DFT results

According to HSE06, ThClF3 (P-6m2, No. 187) has a net magnetic moment μ of 0.00 Bohr magnetons per atom.

At the r²SCAN level, CoFe3Lu2 (Pmna, No. 53) shows a net magnetic moment μ of 1.16 Bohr magnetons per atom.

At the r²SCAN level, Pd3Sc3GeAs2 (P-62m, No. 189) shows a B0 of 131 GPa.

According to PBE, Ga4Ti2Er (I4/mmm, No. 139) has an elastic shear modulus of 59 GPa and a tensile modulus of 147 GPa.